## Ag4Sn2Se5 (silver tin selenide) (No. 166), (10-11) surface plane, 7.2 Å film
PBEsol results
surface energy: 0.2 J/m²

## Ni2In-type CoGeMn, point defect Bi_Mn, 1 in 12
r2SCAN+rVV10 results
density of states within about 0.4 eV of the Fermi level: 0.535 states/eV per atom
spin polarisation near the Fermi level: -16.06 %
net spin moment of the cell: 43.76 μB
largest spin moment on one atom: 4.159 μB

## Ge2N2O (No. 36), point defect P_N, 6.25% P
DD-r2SCANH results
calculated widest gap near the Fermi level: 5.172 eV
calculated gap between filled and empty levels: 5.172 eV

## LiC2HO2 (No. 2), point defect N_O (site 2 of 2), 1 in 16
r2SCAN results
substitution energy: 4.3 eV

## Ti-Nb-Co compound TiNbCo6 (No. 187), point defect W_Nb, 1 in 6
PBEsol results
substitution energy: 0.1 eV

## Ca-Pd-Au compound CaPd4Au8 (No. 12), neutral point defect Va_Au (14-fold site), 26-atom cell
r2SCAN results
density of states within about 0.4 eV of the Fermi level: 0.389 states/eV per atom

## TaMn4Al3 (P4/mmm), (110) surface, 10.6 Å film
HISS results
density of states within about 0.2 eV of the Fermi level: 0.298 states/eV per atom
spin polarisation near the Fermi level: -27.33 %
largest spin moment on one atom: 4.164 μB

## PtAgF6 (platinum silver fluoride) (No. 163), neutral point defect Va_Pt, 48-atom cell, from the pure elements
r2SCAN results
remark: doubtful
defect formation energy: 7.5 eV